DFT results

SrMnP (space group P4/nmm) (at 3 GPa) was studied in DFT-LDA, where its magnetic moment per atom equals 0.45 Bohr magnetons per atom.
CoPd2 (space group C2/m) (spins alternating (010) planes) was studied in GGA-PBEsol, where its magnetic moment per atom equals 0.00 Bohr magnetons per atom.
Within r²SCAN, Fe2InTaO6 (space group R3) (remark: doubtful: the run may have ended in a false, metastable or unconverged electronic or spin state) is found to have a magnetic moment per atom of 0.01 Bohr magnetons per atom.
Mn4CoAl5 (space group P4/mmm) (+0.5% biaxial strain in the (001) plane) was studied in GGA-PBEsol, where its magnetic moment per atom equals 0.89 Bohr magnetons per atom.
TiCo4Pt3 (space group I4/mmm) (at 9 GPa) was studied in GGA-PBEsol, where its magnetic moment per atom equals 0.61 Bohr magnetons per atom.
Cr2PdSe6 (space group P-31m) (at 2 GPa) was studied in vdW-DF2, where its magnetic moment per atom equals 0.52 Bohr magnetons per atom.
Within r²SCAN, Fe2ZrGa2 (space group I4/mmm) is found to have a magnetic moment per atom of 0.94 Bohr magnetons per atom.
TiCoGe (space group P-62m) (+0.8% uniaxial strain along [0001]) was studied in GGA-PBEsol, where its magnetic moment per atom equals 0.02 Bohr magnetons per atom.
Within r²SCAN, Zr2VAl3 (space group R-3m) (spins ferromagnetic) is found to have a magnetic moment per atom of 0.19 Bohr magnetons per atom.
Within TPSS, V2FeC2 (space group Cmc2_1) is found to have a magnetic moment per atom of 0.29 Bohr magnetons per atom.
Hf5Fe4Ga (space group P4/mmm) was studied in HSE, where its magnetic moment per atom equals 0.14 Bohr magnetons per atom.
MgNi2 (space group Pnma) (on the lattice of MgPd2) was studied in r²SCAN, where its magnetic moment per atom equals 0.29 Bohr magnetons per atom.
HfFeHg4 (space group F-43m) was studied in GGA-PBEsol, where its magnetic moment per atom equals 0.33 Bohr magnetons per atom.
Within GGA-PBEsol, W2TiVO8 (space group Cmmm) (remark: not the ground state) is found to have a magnetic moment per atom of 0.18 Bohr magnetons per atom.
Co2Ag3Cu3 (space group Amm2) (+4.5% shear strain between [010] and [001]) was studied in GGA-PBEsol, where its magnetic moment per atom equals 0.39 Bohr magnetons per atom.
URh2Ge2 (space group P4/nmm) was studied in DFT-LDA (remark: not the ground state), where its magnetic moment per atom equals 0.30 Bohr magnetons per atom.
Within HSE, GdCdAsO (space group P4/nmm) (on the lattice of GdZnAsO) is found to have a magnetic moment per atom of 1.75 Bohr magnetons per atom.
Cd6Co (space group R-3) was studied in PBEsol+SOC, where its magnetic moment per atom equals 0.10 Bohr magnetons per atom.
Within r2SCAN+rVV10, Hf2MnFeIr2Al2 (space group P-4m2) is found to have a magnetic moment per atom of 0.58 Bohr magnetons per atom.
Within MS0, NiFe3O6 (space group Cmmm) is found to have a magnetic moment per atom of 0.53 Bohr magnetons per atom.
Mn2FeAs (space group F-43m) (+0.5% uniaxial strain along [111]) was studied in GGA-PBEsol, where its magnetic moment per atom equals 0.75 Bohr magnetons per atom.
MnPd3Ni4 (space group I4/mmm) was studied in HISS, where its magnetic moment per atom equals 1.08 Bohr magnetons per atom.
Within GGA-PBEsol, Mg5Mn2Se3Te4 (space group R3m) is found to have a magnetic moment per atom of 0.71 Bohr magnetons per atom.
Fe5Ni6Al (space group Immm) (+1.5% uniaxial strain along [001], other dimensions held) was studied in GGA-PBEsol, where its magnetic moment per atom equals 1.31 Bohr magnetons per atom.